formula & symmetry & system & method & remark & result \\
\hline
bare TiN(100) surface relative to an amorphous Si₃N₄ surface with NH₂ and NH densities of 4.3 and 4.3 nm⁻² & - & initial uptake of Si2Cl6 with no inhibitor, precursor at 10 Pa & transition-state theory on optB88-vdW//r2SCAN+rVV10 (no better than guessing on published processes) & r2SCAN+rVV10 missed its lab check on sticking probabilities; first steps on ideal surfaces, not a film's selectivity; one patch of a glass that a learned potential made; the slab has a lower form; this approach missed its lab check on selectivity; uptake on TiN(100) may be too high & log₁₀ of the uptake selectivity ratio, TiN(100) over Si₃N₄, at 250 °C 0.9; log₁₀ of the uptake selectivity ratio, TiN(100) over Si₃N₄, at 400 °C 2.1; log₁₀ of the uptake selectivity ratio, TiN(100) over Si₃N₄, at 550 °C 2.7 \\
pristine monoclinic ZrO₂(-111) & - & C atom (bonded to 3 H and N; C-N 1.46 Å) of intact adsorbed Hf(NMe2)4, coverage 0.75 per nm² & r2SCAN+rVV10 & - & minimum C–H bond length 1.10 angstrom; max. C-H bond distance 1.11 angstrom; height h above the top non-H atom of the adsorbate-free slab 1.3 angstrom \\
α-cristobalite SiO2(101) with 4.9 single silanols per nm² & - & Hf atom (in C6H20Hf2N3O3; bonded to 3 O, and to 2 O of the surface) of the adsorbed product of the step Hf-O-H* + Hf(NMe2)4 → Hf-O-Hf(NMe2)3* + HNMe2 (earlier: HfCl4 binds at O-H and loses Cl as HCl, then H2O replaces the grafted group's Cl with OH, releasing HCl (three times)), coverage 0.61 per nm² & HSE06 ΔSCF on r2SCAN+rVV10 geometries & not checked against measurements; the product may have lower forms; less sure, as electrons probably drifted into a level that the hole pulls down; less sure for a transition metal in a compound & XPS chemical shift of Hf 4f7/2 with respect to Hf bonded to 4 N in TDMAHf vapor 2.28 eV \\
Ti5Si3 & P63/mcm & Sn migration by the vacancy mechanism, on Ti's site, paired with a vacancy of Ti, rich limits set by the pure elements or spontaneous vacancies, ignoring other compounds & optB86b-vdW on r2SCAN geometries & the same calculation in r2SCAN missed its lab check; an upper bound; diffusion in real samples may be far faster & Ea for diffusion, equilibrium cv, Ti-rich 5.00 eV; Ea for diffusion, equilibrium cv, Si-rich 3.76 eV \\
GaN (gallium mononitride) & P6₃mc & Ge on Ga's site at the threading mixed (a+c) dislocation, Burgers vector 1/3⟨11-23⟩, line along [0001], glide plane (1-100), lowest core structure found, one defect per 10.4 Å of line & dielectric-dependent r2SCAN hybrid on r2SCAN geometries & the same calculation in r2SCAN missed its lab check in Si; may not be converged with the cell's size & segregation energy to the dislocation for charge state +1, sign chosen so that positive means attraction 0.82 eV \\
bare Cu(111) slab & - & N atom (bonded to O, and to 3 Cu of the surface) of intact adsorbed NO, coverage 1.14 per nm² & r2SCAN on r2SCAN+rVV10 geometries & - & Bader charge on N in the ground state -0.14 e; Bader charge on core-ionised N, counting the hole's positive charge -0.52 e; adsorbate's uptake of Bader electrons in response to core ionisation (overstates the charge transfer) 1.15 \\
single gas-phase pair of neutral K and Tc atoms & - & lowest electronic state found, head-on collision, by centre-of-mass energy & scalar-relativistic ωB97M-V & not checked against measurements & closest-approach distance at 1000 eV 0.567 angstrom; closest-approach distance at 3000 eV 0.3883 angstrom \\
hydrolysis of the Si–N bond in the silicon nitride cluster model Si(NH₂)₂F-NHSiH₃ by water in aqueous solution & - & 2 further explicit waters, in pure water, associative path & DLPNO-CCSD(T)/CBS//B3LYP-D4 plus ωB97M-V/SMD solvation & this method missed its lab check & Gibbs free energy of the fourth intermediate (adduct) relative to the separated reactants at 25 °C 14.9 kJ mol⁻¹; ΔG(TS5, Si-N breaking) at 25 °C relative to separated reactants 37.8 kJ mol⁻¹; G(product complex) − G(separated reactants) at 25 °C -58.6 kJ mol⁻¹ \\
alpha-aluminum(III) oxide & - & vacancy-mediated nitrogen diffusion on the oxygen sublattice, path: the lowest for long-range travel, charge -1 & DD-r2SCAN & a rival form or path lies close; not checked against measurements & volume of migration, defined as +∂Em/∂p 4.9 Å^3; strain derivative of the migration barrier for biaxial strain in the (001) plane (tensile positive) -195 meV/%; minimum strain derivative of the migration barrier over orientations, uniaxial stress along [100] (tensile strain positive) -89 meV/%; maximum strain derivative of the migration barrier over orientations, uniaxial stress along [100] (tensile strain positive) -54 meV/% \\
single gas-phase pair of neutral Co and Sn atoms & - & lowest electronic state found, head-on collision, by centre-of-mass energy & scalar-relativistic CCSD(T) & not checked against measurements & closest-approach distance at 10 eV 1.597 angstrom; closest-approach distance at 30 eV 1.364 angstrom; closest-approach distance at 300 eV 0.855 angstrom \\
polar orthorhombic hafnium(IV) oxide & Pca2₁ & N_O–F_O pair, in its lowest form at each charge & r2SCAN & the supercell may bias an open shell's anisotropy; not checked against measurements & minimum eigenvalue of the elastic dipole tensor P(q = +1), electron chemical potential at the VBM (positive for a defect that expands the host) 0.4 eV; middle of the three eigenvalues of the elastic dipole P, charge state q = +1, Fermi level pinned at the VBM, P > 0 for expansion 3.4 eV; maximum eigenvalue of the elastic dipole tensor Pij for q = +1 and EF = E_VBM (positive = expansive) 6.1 eV \\
zincblende zinc monoselenide & - & Ni_Zn center & r2SCAN & - & net atomic charge of Ni from Bader analysis, defect charge state +1 0.73 e; net atomic charge of Ni from Bader analysis, defect charge state 0 0.72 e; net atomic charge of Ni from Bader analysis, defect charge state -1 0.44 e \\
anatase (titanium(IV) oxide) & - & Clᵢ center, in the lowest form on its migration path & HSE06 & a rival form or path lies close; not checked against measurements & minimum eigenvalue of the elastic dipole tensor P(q = -1), electron chemical potential at the VBM (positive for a defect that expands the host) 11.2 eV; middle of the three eigenvalues of the elastic dipole P, charge state q = -1, Fermi level pinned at the VBM, P > 0 for expansion 22.7 eV; maximum eigenvalue of the elastic dipole tensor Pij for q = -1 and EF = E_VBM (positive = expansive) 25.5 eV \\
amorphous InGaZnO4 of low density (5.53 g/cm³) & - & O atom (bonded to 2 Ga and 2 Zn; to 1 Ga and 2 Zn without the defect; 3.44 Å from the defect) at an O vacancy holding one H (charge -1; as H on metal; the missing O was bonded to 2 In and 1 Ga; nearest metals In at 1.4 Å, In at 2.1 Å, Ga at 2.7 Å, Ga at 3.2 Å and Zn at 3.2 Å) & HSE06 on r2SCAN geometries & such values missed their lab check; a learned potential made the glass; it may ionize in a larger cell; metals trap two of the electrons, and in HSE06 such forms are almost never as stable as charge +1 & ¹⁷O QCC (C_Q) -5.09 MHz \\
TiN(111), with a full layer of O in the places of the next N, and H on one O in three & - & surface Ti atom (bonded to 3 O, and to 3 O of the adsorbate; 0.9 Å above the adsorbate-free surface's top heavy atom) beside intact adsorbed O3, coverage 1.08 per nm² & r2SCAN+rVV10 & an idealized termination; at best metastable, as a reacted form is lower; a bond of the surface opens & minimum Ti–O bond length 1.84 angstrom; max. Ti-O bond distance 2.15 angstrom; distance from Ti to the nearest O atom of the adsorbate 1.91 angstrom; maximum Ti–O bond distance to the adsorbate 1.99 angstrom \\
Ru(0001), with a quarter layer of O in hcp hollows (2×2) & - & N atom (bonded to 2 C and Hf, and to Ru of the surface) of intact adsorbed HfCp(NMe2)3, coverage 0.99 per nm² & r2SCAN on r2SCAN+rVV10 geometries & - & Bader charge on N in the ground state -1.16 e; Bader charge on core-ionised N, counting the hole's positive charge -1.16 e; adsorbate's uptake of Bader electrons in response to core ionisation (overstates the charge transfer) 0.61 \\